{"formula": "Li2ScO6Cl", "sg": "R-3", "xc": "r2SCAN meta-GGA", "remark": "doubtful", "hole effective mass (harmonic mean over directions) [m₀]": 2.332}
{"formula": "Li2GeSSe2", "sg": "Cmc21", "xc": "DFT (PBEsol)", "remark": "doubtful", "hole effective mass (harmonic mean over directions) [m₀]": 0.564}